First-principles data

1. gaseous Mn(CF3)(CO)4⁻, doublet, anion of: tetracarbonyl(trifluoromethyl)manganese: ωB97X-D3(BJ) lowest Hirshfeld spin population among the carbonyl ligands 0.00, Hirshfeld spin pop. per CO ligand (max) 0.14